Relaxed structures from a DFT study of interstitial Ti in SiC (P63mc); 4H polytype

They can include metastable forms, forms that only their symmetry keeps from distorting, and reference structures, such as a clean host or a free molecule. Many lattices were held, and may come from another functional.

A supercell with the defect (36 C, 36 Si and 1 Ti atoms, charge +2, net moment 2 μB), relaxed in r2SCAN:
73
Lattice="9.228 0 0 4.614 7.9917 0 0 0 10.0714" pbc="T T T"
Si 9.232 5.331 -0.001
Si 12.301 5.331 -0.001
Si 10.766 7.988 -0.001
C 4.689 2.708 1.835
C 7.615 2.708 1.835
C 6.152 5.242 1.835
C 6.152 0.001 1.891
C 10.766 2.669 1.887
C 3.077 5.328 1.891
C 9.227 5.328 1.891
C 7.694 7.99 1.887
C 13.838 7.99 1.887
Si 3.234 1.868 2.385
Si 9.07 1.868 2.385
Si 6.152 6.922 2.385
Si 6.152 1.765 2.524
Si 4.604 4.446 2.524
Si 7.7 4.446 2.524
Si 10.766 4.455 2.527
Si 9.24 7.097 2.527
Si 12.292 7.097 2.527
Ti 1.538 0.889 3.43
C 3.116 1.799 4.447
C 6.152 1.778 4.409
C 9.188 1.8 4.447
C 4.615 4.44 4.409
C 7.689 4.44 4.409
C 10.766 4.461 4.414
C 6.152 7.058 4.447
C 9.246 7.094 4.414
C 12.286 7.094 4.414
Si 6.152 0.004 5.048
Si 3.079 5.327 5.048
Si 9.225 5.327 5.048
Si 4.636 2.677 5.058
Si 7.668 2.678 5.058
Si 10.766 2.755 5.109
Si 6.152 5.303 5.058
Si 7.769 7.947 5.109
Si 13.764 7.947 5.109
C 6.152 0.001 6.927
C 4.614 2.665 6.929
C 7.69 2.664 6.929
C 3.076 5.328 6.927
C 6.152 5.329 6.929
C 9.228 5.328 6.927
C 10.766 2.671 6.953
C 7.695 7.989 6.953
C 13.837 7.989 6.953
Si 6.152 3.553 7.537
Si 1.538 0.889 7.56
Si 4.625 0.891 7.564
Si 7.679 0.891 7.564
Si 3.084 3.561 7.564
Si 9.221 3.561 7.564
Si 4.611 6.206 7.564
Si 7.694 6.206 7.564
Si 10.766 6.216 7.559
C 1.538 0.889 9.448
C 6.152 3.553 9.407
C 4.617 0.889 9.452
C 7.687 0.889 9.452
C 3.078 3.555 9.452
C 9.226 3.555 9.452
C 4.613 6.213 9.452
C 7.691 6.213 9.452
C 10.766 6.216 9.452
Si -0.001 0 10.048
Si 3.077 0 10.048
Si 1.538 2.665 10.048
Si 4.63 2.674 10.018
Si 7.674 2.674 10.018
Si 6.152 5.31 10.018

A supercell with the defect (128 C, 128 Si and 1 Ti atoms, charge +2, net moment 2 μB), relaxed in r2SCAN:
257
Lattice="12.304 0 0 6.152 10.6556 0 0 0 20.1428" pbc="T T T"
C 4.704 2.716 1.837
C 10.676 2.716 1.837
C 7.69 7.888 1.837
C 6.154 0.002 1.886
C 9.226 0.002 1.886
C 7.69 2.669 1.876
C 13.842 2.671 1.886
C 3.078 5.328 1.886
C 6.157 5.325 1.876
C 9.223 5.325 1.876
C 12.301 5.328 1.886
C 4.614 7.989 1.886
C 10.765 7.989 1.886
C 13.842 7.991 1.887
C 9.234 10.652 1.886
C 18.45 10.652 1.886
Si 3.245 1.874 2.387
Si 12.136 1.874 2.387
Si 7.691 9.574 2.387
Si 6.188 1.773 2.519
Si 9.193 1.773 2.519
Si 7.691 4.44 2.518
Si 4.629 4.473 2.519
Si 10.752 4.473 2.519
Si 13.843 4.462 2.523
Si 6.132 7.075 2.519
Si 9.25 7.075 2.519
Si 12.309 7.107 2.52
Si 15.377 7.107 2.52
Si 10.786 9.757 2.523
Si 13.843 9.764 2.52
Si 16.9 9.757 2.523
Ti 1.538 0.888 3.425
C 3.121 1.803 4.45
C 6.159 1.779 4.41
C 9.225 1.779 4.41
C 12.263 1.803 4.45
C 4.62 4.445 4.41
C 7.692 4.442 4.411
C 10.764 4.445 4.41
C 13.844 4.469 4.414
C 6.153 7.1 4.41
C 9.231 7.1 4.41
C 12.307 7.106 4.412
C 15.381 7.106 4.412
C 7.692 9.719 4.45
C 10.792 9.756 4.414
C 13.844 9.768 4.412
C 16.896 9.756 4.414
Si 6.169 0.003 5.048
Si 9.213 0.003 5.048
Si 7.691 2.67 5.047
Si 3.086 5.342 5.048
Si 6.158 5.326 5.047
Si 9.224 5.326 5.047
Si 12.296 5.342 5.048
Si 4.609 7.978 5.048
Si 10.773 7.978 5.048
Si 13.843 7.993 5.045
Si 4.648 2.684 5.064
Si 10.734 2.684 5.064
Si 13.843 2.761 5.113
Si 7.691 7.954 5.064
Si 9.312 10.608 5.113
Si 18.374 10.608 5.113
C 6.154 0.001 6.928
C 9.227 0.001 6.928
C 4.619 2.667 6.937
C 7.69 2.665 6.928
C 10.762 2.667 6.937
C 3.078 5.329 6.928
C 6.153 5.328 6.928
C 9.228 5.328 6.928
C 12.303 5.329 6.928
C 4.614 7.99 6.928
C 7.69 7.987 6.937
C 10.766 7.99 6.928
C 13.842 7.992 6.926
C 13.842 2.671 6.956
C 9.235 10.652 6.956
C 18.45 10.652 6.956
Si 1.537 0.887 7.577
Si 4.627 0.892 7.579
Si 7.689 0.889 7.567
Si 10.751 0.892 7.579
Si 3.087 3.561 7.579
Si 6.157 3.555 7.571
Si 9.222 3.555 7.571
Si 12.292 3.561 7.579
Si 4.615 6.214 7.567
Si 7.689 6.208 7.571
Si 10.764 6.214 7.567
Si 13.841 6.217 7.565
Si 6.148 8.864 7.579
Si 9.23 8.864 7.579
Si 12.305 8.878 7.565
Si 15.378 8.878 7.565
C 1.536 0.886 9.456
C 4.614 0.887 9.459
C 7.688 0.887 9.453
C 10.762 0.887 9.459
C 3.076 3.551 9.459
C 6.151 3.551 9.456
C 9.225 3.551 9.456
C 12.3 3.551 9.459
C 4.612 6.214 9.453
C 7.688 6.213 9.456
C 10.764 6.214 9.453
C 13.84 6.214 9.452
C 6.15 8.876 9.459
C 9.226 8.876 9.459
C 12.302 8.878 9.452
C 15.378 8.878 9.452
Si 4.615 2.664 10.085
Si 7.689 2.663 10.082
Si 10.762 2.664 10.085
Si 13.841 2.665 10.083
Si 6.151 5.327 10.082
Si 9.227 5.327 10.082
Si 12.303 5.33 10.082
Si 15.379 5.33 10.082
Si 7.689 7.988 10.085
Si 10.767 7.989 10.082
Si 13.841 7.991 10.079
Si 16.915 7.989 10.082
Si 9.229 10.654 10.083
Si 12.305 10.653 10.082
Si 15.377 10.653 10.082
Si 18.453 10.654 10.083
C 0 0 11.964
C 3.076 0 11.964
C 6.152 -0.001 11.963
C 9.227 -0.001 11.963
C 1.538 2.664 11.964
C 4.614 2.664 11.964
C 7.69 2.663 11.963
C 10.765 2.664 11.964
C 3.075 5.328 11.963
C 6.151 5.328 11.963
C 9.228 5.328 11.963
C 12.304 5.328 11.963
C 4.613 7.991 11.963
C 7.69 7.991 11.964
C 10.767 7.991 11.963
C 13.842 7.991 11.962
Si 3.077 1.777 12.592
Si 6.153 1.776 12.592
Si 9.229 1.776 12.592
Si 12.304 1.777 12.592
Si 4.614 4.441 12.592
Si 7.691 4.44 12.591
Si 10.767 4.441 12.592
Si 13.843 4.441 12.592
Si 6.152 7.105 12.592
Si 9.229 7.105 12.592
Si 12.305 7.105 12.593
Si 15.38 7.105 12.593
Si 7.691 9.768 12.592
Si 10.767 9.768 12.592
Si 13.843 9.767 12.593
Si 16.918 9.768 12.592
C 3.078 1.777 14.484
C 6.153 1.777 14.483
C 9.231 1.777 14.483
C 12.306 1.777 14.484
C 4.615 4.441 14.483
C 7.692 4.442 14.482
C 10.769 4.441 14.483
C 13.844 4.442 14.485
C 6.153 7.107 14.483
C 9.231 7.107 14.483
C 12.307 7.106 14.485
C 15.381 7.106 14.485
C 7.692 9.77 14.484
C 10.768 9.769 14.485
C 13.844 9.769 14.485
C 16.92 9.769 14.485
Si 0.001 0.001 15.101
Si 3.077 0.001 15.101
Si 6.153 0 15.102
Si 9.229 0 15.102
Si 1.539 2.665 15.101
Si 4.615 2.665 15.1
Si 7.691 2.663 15.096
Si 10.767 2.665 15.1
Si 3.077 5.329 15.102
Si 6.152 5.329 15.096
Si 9.23 5.329 15.096
Si 12.305 5.329 15.102
Si 4.614 7.992 15.102
Si 7.691 7.993 15.1
Si 10.768 7.992 15.102
Si 13.843 7.993 15.105
C 0 0 16.993
C 3.077 0 16.993
C 6.153 -0.001 16.993
C 9.227 -0.001 16.993
C 1.538 2.664 16.993
C 4.615 2.664 16.992
C 7.69 2.662 16.984
C 10.766 2.664 16.992
C 3.076 5.329 16.993
C 6.15 5.329 16.984
C 9.23 5.329 16.984
C 12.305 5.329 16.993
C 4.613 7.992 16.993
C 7.69 7.991 16.992
C 10.767 7.992 16.993
C 13.842 7.992 16.996
Si 1.537 0.887 17.608
Si 4.616 0.886 17.61
Si 7.689 0.887 17.614
Si 10.763 0.886 17.61
Si 3.075 3.554 17.61
Si 6.156 3.554 17.6
Si 9.222 3.554 17.6
Si 12.303 3.554 17.61
Si 4.613 6.215 17.614
Si 7.689 6.209 17.6
Si 10.765 6.215 17.614
Si 13.841 6.216 17.619
Si 6.149 8.878 17.61
Si 9.23 8.878 17.61
Si 12.304 8.879 17.619
Si 15.378 8.879 17.619
C 1.536 0.886 19.513
C 4.615 0.888 19.514
C 7.688 0.887 19.515
C 10.761 0.888 19.514
C 3.077 3.552 19.514
C 6.162 3.557 19.494
C 9.214 3.557 19.494
C 12.299 3.552 19.514
C 4.613 6.214 19.515
C 7.688 6.2 19.494
C 10.763 6.214 19.515
C 13.84 6.214 19.519
C 6.15 8.875 19.514
C 9.226 8.875 19.514
C 12.302 8.878 19.519
C 15.378 8.878 19.519
Si 4.636 2.676 20.083
Si 7.689 2.663 20.123
Si 10.742 2.676 20.083
Si 13.841 2.665 20.11
Si 6.151 5.327 20.123
Si 9.227 5.327 20.123
Si 12.303 5.331 20.133
Si 15.379 5.331 20.133
Si 7.689 7.965 20.083
Si 10.769 7.988 20.133
Si 13.841 7.991 20.137
Si 16.913 7.988 20.133
Si 9.228 10.654 20.11
Si 12.307 10.653 20.133
Si 15.375 10.653 20.133
Si 18.454 10.654 20.11

A supercell with the defect (36 C, 36 Si and 1 Ti atoms, charge +2, net moment 2 μB), relaxed in HSE06 with r2SCAN's correction to the forces for the k-mesh:
73
Lattice="9.2062 0 0 4.6031 7.9728 0 0 0 10.0483" pbc="T T T"
Si 9.206 5.315 0.001
Si 12.268 5.315 0.001
Si 10.737 7.966 0.001
C 4.68 2.701 1.83
C 7.593 2.702 1.83
C 6.137 5.224 1.83
C 3.068 -0.001 1.891
C 6.137 0 1.888
C 1.534 2.657 1.891
C 3.069 5.314 1.888
C 9.205 5.314 1.888
C 4.601 7.971 1.89
Si 3.234 1.868 2.392
Si 9.045 1.867 2.385
Si 6.14 6.9 2.385
Si 6.14 1.762 2.519
Si 4.595 4.436 2.519
Si 7.684 4.437 2.519
Si 10.743 4.444 2.524
Si 9.22 7.082 2.524
Si 12.265 7.082 2.523
Ti 1.531 0.884 3.412
C 3.114 1.8 4.432
C 6.144 1.779 4.4
C 9.174 1.802 4.432
C 4.611 4.435 4.4
C 7.677 4.435 4.4
C 10.747 4.456 4.405
C 6.145 7.048 4.432
C 9.23 7.083 4.405
C 12.264 7.083 4.405
Si 6.14 0.007 5.038
Si 4.628 2.673 5.047
Si 7.653 2.674 5.047
Si 3.075 5.317 5.038
Si 6.14 5.294 5.047
Si 9.207 5.317 5.038
Si 10.744 2.749 5.096
Si 7.752 7.932 5.096
Si 13.736 7.932 5.096
C 6.138 0 6.913
C 4.603 2.657 6.914
C 7.674 2.657 6.914
C 10.742 2.663 6.938
C 3.07 5.315 6.913
C 6.138 5.316 6.914
C 9.207 5.315 6.913
C 7.677 7.97 6.938
C 13.805 7.97 6.938
Si 1.533 0.884 7.546
Si 4.611 0.885 7.549
Si 7.66 0.885 7.548
Si 3.074 3.549 7.549
Si 6.136 3.541 7.52
Si 9.198 3.549 7.548
Si 4.598 6.189 7.548
Si 7.673 6.189 7.548
Si 10.739 6.199 7.544
C 1.528 0.881 9.43
C 4.599 0.881 9.433
C 7.663 0.881 9.432
C 3.064 3.541 9.433
C 6.131 3.538 9.384
C 9.199 3.54 9.433
C 4.595 6.193 9.433
C 7.667 6.193 9.433
C 10.734 6.196 9.432
Si 4.615 2.664 9.995
Si 7.652 2.665 9.994
Si 10.737 2.655 10.03
Si 6.134 5.294 9.994
Si 7.668 7.971 10.031
Si 13.806 7.971 10.03

A supercell with the defect (36 C, 36 Si and 1 Ti atoms, charge +2, net moment 2 μB), relaxed in PBEsol with r2SCAN's correction to the forces for the k-mesh:
73
Lattice="9.2371 0 0 4.6185 7.9995 0 0 0 10.0796" pbc="T T T"
Si 9.237 5.333 0.001
Si 12.308 5.333 0.001
Si 10.773 7.993 0.001
C 4.698 2.712 1.834
C 7.618 2.712 1.834
C 6.158 5.24 1.834
C 0.004 0.001 1.903
C 3.075 0.001 1.903
C 1.539 2.661 1.903
C 3.079 5.332 1.893
C 9.237 5.332 1.893
C 10.777 7.999 1.893
Si 3.243 1.872 2.392
Si 9.078 1.872 2.392
Si 6.161 6.926 2.392
Si 6.161 1.766 2.528
Si 4.609 4.452 2.528
Si 7.712 4.452 2.528
Si 10.779 4.458 2.532
Si 9.251 7.106 2.532
Si 12.308 7.106 2.532
Ti 1.54 0.889 3.448
C 3.125 1.807 4.444
C 6.164 1.786 4.414
C 9.204 1.807 4.444
C 4.626 4.45 4.414
C 7.703 4.45 4.414
C 10.783 4.473 4.418
C 6.164 7.071 4.444
C 9.263 7.106 4.418
C 12.303 7.106 4.418
Si 6.161 0.008 5.054
Si 4.643 2.682 5.062
Si 7.679 2.682 5.062
Si 10.78 2.761 5.109
Si 3.086 5.335 5.054
Si 6.161 5.312 5.062
Si 9.237 5.335 5.054
Si 7.779 7.958 5.109
Si 13.78 7.958 5.109
C 6.159 0 6.935
C 4.618 2.665 6.936
C 7.7 2.665 6.936
C 3.08 5.333 6.935
C 6.159 5.335 6.936
C 9.238 5.333 6.935
C 10.777 2.671 6.958
C 7.702 7.997 6.958
C 13.853 7.997 6.958
Si 6.156 3.553 7.541
Si 1.538 0.886 7.567
Si 4.626 0.888 7.571
Si 7.686 0.888 7.571
Si 3.084 3.561 7.571
Si 9.229 3.561 7.571
Si 4.613 6.21 7.571
Si 7.699 6.21 7.571
Si 10.775 6.219 7.567
C 6.151 3.55 9.413
C 1.533 0.883 9.458
C 4.614 0.882 9.463
C 7.689 0.882 9.463
C 3.072 3.552 9.463
C 9.23 3.552 9.463
C 4.61 6.215 9.463
C 7.693 6.215 9.463
C 10.77 6.216 9.46
Si 4.63 2.673 10.024
Si 7.679 2.673 10.024
Si 6.154 5.313 10.024
Si 10.773 2.663 10.064
Si 7.692 7.998 10.064
Si 13.853 7.998 10.064
